1. [11̄00]-tilt symmetric grain boundary on (224̄3) in hcp-Ru: PBEsol + Landauer transport (remark: the same calculation in r2SCAN missed its lab check) resistance-area product 0.584 fΩ m², mean electron reflectance 48.7 %, area-normalized Landauer conductance 0.8338 ×10¹⁵ S/m²
2. the Σ11 (110) twist grain boundary in fcc Cu: PBEsol + Landauer transport (remark: the same calculation in r2SCAN missed its lab check) resistance-area product 0.220 fΩ m², mean electron reflectance 20.5 %, area-normalized Landauer conductance 0.9333 ×10¹⁵ S/m²
3. asymmetric 48.9° grain boundary (1 -4 0)/(-10 -2 7) (Σ51) in L12 Al3Sc: PBEsol + Landauer transport (remark: the same calculation in r2SCAN missed its lab check on pure metals' clean boundaries) resistance-area product 1.99 fΩ m², mean electron reflection probability for incidence from the (1 4̄ 0) grain 53.9 %, mean electron reflection probability for incidence from the (1̄0 2̄ 7) grain 52.9 %, area-normalized Landauer conductance 0.2685 ×10¹⁵ S/m²
4. Σ13 (001) twist grain boundary in fcc Al: r2SCAN + Landauer transport (remark: this method missed its lab check) resistance-area product 0.231 fΩ m², mean electron reflectance 25.2 %, area-normalized Landauer conductance 1.095 ×10¹⁵ S/m²
5. the C54 TiSi2(001) / 3.4 N atoms per nm² / C54 TiSi2(001) junction, listed from the bottom up, close-packed rows parallel, with a the shortest axis and c the longest: LAK + Landauer transport (remark: the same calculation in r2SCAN missed its lab check on sharp joins of pure metals; an idealized interface) resistance-area product 1.20 fΩ m², mean electron reflectance 39.5 %, area-normalized Landauer conductance 0.3283 ×10¹⁵ S/m²
6. hcp Ru(0001) / L12 Al3Sc(111) junction, stack given from the bottom upwards, 13:3 matched surface cells, coherency strain up to 1.3%, azimuthal misorientation 16° between successive crystals' close-packed rows: LAK + Landauer transport (remark: the same calculation in r2SCAN missed its lab check on sharp joins of pure metals; an idealized interface) resistance-area product 1.52 fΩ m², mean electron reflection probability for incidence from the lower Ru 78.2 %, averaged electron reflection probability from the overlying Al₃Sc side 33.2 %, area-normalized Landauer conductance 0.3656 ×10¹⁵ S/m²
7. twin boundary on the (210) plane of MnP-type NiSi: PBEsol + Landauer transport (remark: the same calculation in r2SCAN missed its lab check on pure metals' clean boundaries) resistance-area product 1.17 fΩ m², mean electron reflectance 42.2 %, area-normalized Landauer conductance 0.3592 ×10¹⁵ S/m²
8. the (21-34) twin boundary in hcp Ti: r2SCAN + Landauer transport (remark: this method missed its lab check) resistance-area product 2.22 fΩ m², mean electron reflectance 58.5 %, area-normalized Landauer conductance 0.2634 ×10¹⁵ S/m²